First-principles data

## cubic gallium arsenide [#216], interstitial Zn at the As-core 90° Lomer dislocation, Burgers vector 1/2⟨110⟩, line along ⟨110⟩, glide plane (001), core structure: 5/7 ring, one defect per 16.0 Å of line
r2SCAN meta-GGA results
remark: not checked against measurements; the crystal between the cell's cores is strongly sheared
charge transition level ε(+2/0) in the bulk, relative to the VBM: 0.55 eV

## diamond cubic Si [Fd-3m], Ge on Si's site next to Se on Si's site, net spin 1 μB at charge +1 and 0 μB at charge 0
HISS results
remark: such values missed their lab check
vertical emission energy for radiative electron capture at charge state +1: 0.20 eV
vertical absorption energy for exciting an electron from the defect at charge 0 to the conduction band: 0.24 eV
Eem^vert (h⁺ capture, initial q = 0): 1.18 eV
vertical absorption energy for exciting a valence band electron to the defect at charge +1: 1.22 eV

## Mn substitution for Al at the coincidence-lattice interface between RhAl(110) and O-terminated α-quartz SiO2(0001), solute coverage 1 atom per 1.25 nm², 10:6 coincidence cell, 0° rotation, SiO2 strained 0.9% and -1.1%
RPBE results
remark: the same calculation in r2SCAN missed its lab check; an idealized interface, with no sites tried inside the SiO2; the partner has distorted; the conductor would break within itself first; the fracture surfaces are metastable; the bare oxygen-rich face may have a lower form
Δ(2γ_int) per solute atom in the Rice-Wang model, solute on the RhAl fracture surface (negative = embrittling): -0.81 eV

## HfO2/SiO2 dielectric stack on the (001) surface of Si0.75Ge0.25 constrained in plane to the Si lattice constant, Si atom (bonded to 3 Si at 2.35 to 2.41 Å; 2.2 Å from the defect's centre; 7.3 Å into the Si0.75Ge0.25 from the Si0.75Ge0.25/SiO2 interface at the channel's lower face) at a Si vacancy (charge -1; spin moment 1 μB; 7.3 Å into the Si0.75Ge0.25 from the Si0.75Ge0.25/SiO2 interface at the channel's upper face) in a stack
r2SCAN ΔSCF on HSE06 geometries results
remark: atoms' shifts narrowly missed their lab check; one small model of the interface; the alloy is an ordered stand-in; the mean of any spin-split line; includes a move of the unpaired electrons, which photoemission may not show; the frozen core made Si's shifts 12% too large in test molecules
Si 2p chemical shift relative to the same atom in the absence of the defect: -0.89 eV

## aqueous-phase Si–H scission by OH⁻ in the SiH(SiH3)F-H cluster model of Si, associative alternative to the lowest reaction path identified, at 1 M etchant with 3 more explicit waters
LC-ωPBE-D3(BJ)/SMD//B3LYP-D4 results
remark: this method missed its lab check; rough, as a constrained structure stands in for a saddle
ΔG‡ at 25 °C (maximum rise in G from the reactants or any prior minimum): 54.5 kJ mol⁻¹

## N on Ge's site with added H near the interface of pseudomorphic Si0.5Ge0.5 on Si(001), in the Si0.5Ge0.5, 3.1 Å away from interface 1
HSE06 hybrid DFT results
remark: one site in one model
total spin magnetic moment (q = -1): 1 μB
Hirshfeld spin on the main spin-bearing atom, Ge, q = -1: 0.29 μB

## amorphous In-Ga-Zn oxide (In:Ga:Zn = 1:2:1), O atom (bonded to 3 Ga; 2.41 Å from the defect) at interstitial H (charge -1; as H on metal; nearest metals Zn at 1.6 Å, Ga at 1.9 Å, Ga at 3.0 Å, Ga at 3.1 Å and Ga at 3.2 Å)
r2SCAN meta-GGA results
remark: such values missed their lab check; a learned potential made the glass; usually not the lowest form at this charge
¹⁷O quadrupolar coupling constant C_Q: 5.15 MHz
asymmetry ηQ of the quadrupole coupling tensor: 0.55

## CH3CH(CH3)OH adsorbed on Ru(0001) precovered with 2,4-dimethylpentadienyl at 1.3 per nm², 1.59 nm² cell, dmpd: 2,4-dimethylpentadienyl
rev-vdW-DF2 results
remark: this method missed its lab check on clean surfaces; the clean surface's cell may differ in width
ΔE_ads relative to the clean surface (positive = weaker adsorption): 0.15 eV